Computed values

| compound | space group | theory | remark | Cs3TlF4–K3TlF4 mixing energy (R3m endmembers as reference) [meV atom⁻¹] |
|---|---|---|---|---|
| Cs2KTlF4 | Cm | HSE | doubtful: it includes the strain energy of another functional's geometry | 23.14 |